## monoclinic Sr₂AlGeP (No. 11)
r²SCAN+rVV10 shifted to the HSE06 gap results
zero-frequency electronic refractive index: 3.40
ε_inf: 11.5
real part of the complex refractive index at 589 nm: 3.48
Δn (long-wavelength limit): 0.647
double refraction for 589 nm light: 0.621
threshold energy for direct absorption of 1 per micrometer: 1.27 eV

## Tl4Ni7(PO4)6 (Cm)
r²SCAN+U shifted to the HSE06 gap results
zero-frequency electronic refractive index: 1.91
ε_inf: 3.65
real part of the complex refractive index at 589 nm: 1.95
Δn (long-wavelength limit): 0.047
double refraction for 589 nm light: 0.058
constringence: 31